DFT results

## monoclinic hafnium oxide (P21/c), lutetium at the hafnium position paired with aluminum at the hafnium position, charge -1, spin 1/2, about C1 symmetry, nucleus: O with 1 Al at 1.89 Å, 1 Hf at 2.14 Å and 1 Lu at 2.57 Å, with the most spin
HSE06 results
remark: this charge is never the stable one
p contribution to the site's PAW-sphere spin magnetisation: 0.470 electrons